First-principles data

When tetragonal ordered Ge0.875Si0.125 in P-4m2, no. 115 (+2% [100] uniaxial strain, lateral dimensions fixed) is calculated with PET-OMAD-S (machine-learned potential), the lowest optical phonon at the zone centre (negative if imaginary) is 68.28 cm⁻¹. When cubic PtCo4W in F-43m, no. 216 is calculated with MACE-MPA-0 (machine-learned potential), the lowest optical phonon at the zone centre (negative if imaginary) is 81.99 cm⁻¹. When tetragonal Pt6CoFe in I4/mmm, no. 139 is calculated with SevenNet-0 (machine-learned potential), the lowest optical phonon at the zone centre (negative if imaginary) is 24.13 cm⁻¹. We ran PBEsol on orthorhombic In2AlGa3Hg2 in Immm, no. 71 and found that its lowest optical phonon at the zone centre (negative if imaginary) is 11.14 cm⁻¹. We ran PET-OMat-S (machine-learned potential) on trigonal Co2MoTi3 in P-3m1, no. 164 and found that its lowest optical phonon at the zone centre (negative if imaginary) is 187.8 cm⁻¹. We ran SevenNet-l3i5 (machine-learned potential) on Sc2Se3 in R-3 and found that its lowest optical phonon at the zone centre (negative if imaginary) is 86.81 cm⁻¹. When cubic PbIrNb in F-43m, no. 216 is calculated with LDA, the lowest optical phonon at the zone centre (negative if imaginary) is 161.5 cm⁻¹. We ran MACE-MPA-0 (machine-learned potential) on orthorhombic AlCd2Ba in Cmcm, no. 63 and found that its lowest optical phonon at the zone centre (negative if imaginary) is 32.73 cm⁻¹.